| Formula | Space group | Case | Theory | Remark | Result |
|---|---|---|---|---|---|
| BiInPd2Zr2 | I-42d | - | r2SCAN | - | root mean square atomic displacement (Bi, ∥ c, 298 K) 0.075 Å; rms displacement of Bi perpendicular to c at 298 K 0.073 Å |
| chalcopyrite ZnGeAs2 | I-42d | - | r2SCAN + spin-orbit coupling | The undoped crystal's own electrons and holes change the coefficient by 10 μV/K or more up to 10¹⁹ per cm³ at 900 K, and the second set's often at heavier doping and lower temperature too. Those values hang on the gap, and on giving electrons and holes the same relaxation time. r2SCAN usually makes a gap too narrow. HSE06 gives these bands a gap of 0.96 eV | intrinsic electrical conductivity in the a direction divided by the relaxation time at 300 K 2.3e-05 ×10¹⁸ per Ω m s; intrinsic electrical conductivity in the a direction divided by the relaxation time at 600 K 0.013 ×10¹⁸ per Ω m s; intrinsic electrical conductivity in the a direction divided by the relaxation time at 900 K 0.14 ×10¹⁸ per Ω m s; intrinsic electrical conductivity in the c direction divided by the relaxation time at 300 K 2.6e-05 ×10¹⁸ per Ω m s; intrinsic electrical conductivity in the c direction divided by the relaxation time at 600 K 0.014 ×10¹⁸ per Ω m s; intrinsic electrical conductivity in the c direction divided by the relaxation time at 900 K 0.15 ×10¹⁸ per Ω m s |
| TiLaSbO6 | P312 | absolute temperature 600 K | r2SCAN | - | κ_L ∥ a (within one 100 nm grain) 2.5 W m⁻¹ K⁻¹; single-grain lattice thermal conductivity κ_l (b axis, 100 nm grain) 2.5 W m⁻¹ K⁻¹; c-axis lattice thermal conductivity of a single 100 nm grain 2.0 W m⁻¹ K⁻¹ |
| HfGeF6 | Fm-3m | - | r2SCAN | - | cell volume per atom 19.1 Å3/atom |
| ScCuSrSe2S | Cmcm | - | r2SCAN + spin-orbit coupling | The undoped crystal's own electrons and holes change the coefficient by 10 μV/K or more up to 10¹⁸ per cm³ at 900 K, and the second set's often at heavier doping and lower temperature too. Those values hang on the gap, and on giving electrons and holes the same relaxation time. r2SCAN usually makes a gap too narrow. HSE06 gives these bands a gap of 1.57 eV | thermopower of the undoped material at 600 K assuming DOS-proportional scattering -115 uV/K; thermopower of the undoped material at 900 K assuming DOS-proportional scattering -167 uV/K |
| SnPb7Te8 | Fm-3m | - | r2SCAN+rVV10 | - | one-dimensional r.m.s. amplitude of vibration of lead atoms at 0 K 0.042 Å; one-dimensional r.m.s. amplitude of vibration of tin atoms at 0 K 0.050 Å; one-dimensional r.m.s. amplitude of vibration of tellurium atoms at 0 K 0.042 Å |
| BaCaMgSbP | Cmc21 | - | r2SCAN+rVV10 and r2SCAN | signs depend on the cell's orientation | piezo coefficient d15 0.3 pC/N; piezo coefficient d24 21.8 pC/N; piezo coefficient d31 -7.1 pC/N; piezo coefficient d32 25.1 pC/N; piezo coefficient d33 -13.5 pC/N |
| lanthanum lutetium oxide | Pnma | - | r2SCAN | - | dν/dP of the highest-wavenumber mode 5.7 cm-1/GPa; Grüneisen parameter of the highest-frequency mode 1.39; lowest mode Grüneisen parameter γ_i, excluding modes below 50 cm-1 0.39; bulk modulus of elasticity 154 GPa |
| ScPSe4 | P-1 | electrons | HSE06 + spin-orbit coupling | - | S at carrier concentration 1e+18 cm⁻³ and T = 900 K -648 uV/K; S at carrier concentration 1e+19 cm⁻³ and T = 900 K -450 uV/K; S at carrier concentration 1e+20 cm⁻³ and T = 900 K -254 uV/K; S at carrier concentration 1e+21 cm⁻³ and T = 900 K -84 uV/K |
| WTmO4Cl | P-1 | absolute temperature 300 K | r2SCAN | - | frequency below which phonons contribute 50% of κ_L in 100 nm grains 49 1/cm; frequency below which phonons contribute 90% of κ_L in 100 nm grains 221 1/cm |
| PdSr2O3 | Immm | holes | r2SCAN + spin-orbit coupling | The undoped crystal's own electrons and holes change the coefficient by 10 μV/K or more up to 10¹⁹ per cm³ at 600 K and up to 10²⁰ at 900 K, and the second set's often at heavier doping and lower temperature too. Those values, of which some even have their sign reversed, hang on the gap, and on giving electrons and holes the same relaxation time. r2SCAN usually makes a gap too narrow. HSE06 gives these bands a gap of 2.03 eV | S at carrier concentration 1e+18 cm⁻³ and T = 300 K 728 uV/K; S at carrier concentration 1e+19 cm⁻³ and T = 300 K 530 uV/K; S at carrier concentration 1e+20 cm⁻³ and T = 300 K 333 uV/K; S at carrier concentration 1e+21 cm⁻³ and T = 300 K 143 uV/K |
| Al4BaSb2O12 | I4/m | absolute temperature 300 K | r2SCAN | - | frequency below which phonons contribute 50% of κ_L in 100 nm grains 106 1/cm; frequency below which phonons contribute 90% of κ_L in 100 nm grains 337 1/cm |
| SnNdLi | P63mc | - | r2SCAN | - | dν/dP of the highest-wavenumber mode 8.8 cm-1/GPa; Grüneisen parameter of the highest-frequency mode 1.14; lowest mode Grüneisen parameter γ_i, excluding modes below 50 cm-1 0.7; bulk modulus of elasticity 52 GPa |
| La3Ca2Sb3O14 | R-3m | - | r2SCAN | - | largest ω_LO among the polar modes 723 1/cm |
| Bi2SmO4Cl | P4/mmm | holes | r2SCAN + spin-orbit coupling | - | S at carrier concentration 1e+18 cm⁻³ and T = 900 K 771 uV/K; S at carrier concentration 1e+19 cm⁻³ and T = 900 K 573 uV/K; S at carrier concentration 1e+20 cm⁻³ and T = 900 K 377 uV/K; S at carrier concentration 1e+21 cm⁻³ and T = 900 K 194 uV/K |
| TiLa3P5 | P63/mcm | holes | r2SCAN + spin-orbit coupling | The undoped crystal's own electrons and holes change the coefficient by 10 μV/K or more up to 10²¹ per cm³ at 300 K, up to 10²¹ at 600 K and up to 10²¹ at 900 K, and the second set's often at heavier doping and lower temperature too. Those values hang on the overlap, and on giving electrons and holes the same relaxation time. r2SCAN can close a real gap. HSE06 gives these bands no gap | S at carrier concentration 1e+18 cm⁻³ and T = 900 K 25 uV/K; S at carrier concentration 1e+19 cm⁻³ and T = 900 K 25 uV/K; S at carrier concentration 1e+20 cm⁻³ and T = 900 K 24 uV/K; S at carrier concentration 1e+21 cm⁻³ and T = 900 K 18 uV/K |